Calculated properties

(107)-oriented tetragonal K₂NbO₃F surface (I4mm) by r2SCAN => specific surface energy 0.6 J/m^2
GeSi7 (I-42m), (112) surface by r²SCAN+rVV10 (remark: may be polar) => specific surface energy 1.8 J/m^2
(011̄2)-oriented trigonal Ba₂₄IrSb₇(BO₃)₈ surface (P3̄m1) by r2SCAN (remark: may be polar) => specific surface energy 0.7 J/m^2
orthorhombic Na₇O₂(PO₄) (Pna2₁), (100) facet by PBEsol => specific surface energy 0.4 J/m^2
Th2TiO6 (C2/c), (100) surface by r2SCAN => specific surface energy 1.1 J/m^2
(001)-oriented orthorhombic Lu₂Zn₆Th₂O₆S₇ surface (Amm2) by r2SCAN (remark: may be polar) => specific surface energy 2.3 J/m^2
(310)-oriented tetragonal Hf₅BN₄ surface (I4/m) by r2SCAN => specific surface energy 1.7 J/m^2
(110)-oriented triclinic Y₆HfTcSi₈O₂₈ surface (P1) by r2SCAN => specific surface energy 1.2 J/m^2
(110)-oriented cubic Li₅IrPt₄In₆ surface (F4̄3m) by r²SCAN+rVV10 => specific surface energy 1.1 J/m^2
HgZnSeS (R3m), (11-20) surface by r²SCAN+rVV10 => specific surface energy 0.4 J/m^2
(130)-oriented orthorhombic Al₂CS surface (C222) by r2SCAN (remark: may be polar) => specific surface energy 1.6 J/m^2
As2S5 (Fdd2), (001) surface by r²SCAN+rVV10 (remark: may be polar) => specific surface energy 0.3 J/m^2